DFT results

Ca4PS2Cl in I4/mmm was studied in hybrid DFT (HSE06), where its calculated direct band gap equals 2.37 eV and its calculated band gap including spin-orbit coupling equals 2.33 eV.